First-principles data

Q: What does HSE06@PBE give for GaBNP (P-6m2) (+2.4% biaxial strain in the (0001) plane)?
A: The calculated E$_{gap}$ is 0.7 eV.

Q: What does PBEsol give for ScAuZr2O6 (I-42m) (on the lattice of ScAgZr2O6)?
A: The calculated E$_{gap}$ is 0.0 eV.

Q: What does HSE06 give for Lu4InNbO10 (Cc)?
A: The calculated E$_{gap}$ is 4.5 eV.

Task: estimate the PBEsol result for HfSe$_6$Zr$_2$ (I4/mmm).
Answer: calculated E$_{gap}$ 0.0 eV